crystal & symmetry & system & theory & remark & result & experiment \\
\hline
Mg$_{2}$Mo$_{3}$O$_{8}$ & P6$_{3}$mc, #186 & Si incorporated on the O sublattice (SiO) (next to 2 Mg and 2 Mo), site fraction 1/16 & PBEsol & doubtful: the cells may differ in a second way, such as a distortion that only some of them made, so their differences needn't come from the stated change & electronic density of states near the Fermi level (within about 0.4 eV) 0.214 states/eV per atom & - \\
(0001) hexagonal close-packed Sn surface & - & 16.0 Å slab & PBEsol & - & surface energy per unit area 0.48 J/m^2 & Sn (I41/amd): mean surface energy = 0.685 J/m² (in Sn vapour, wire stretching) \\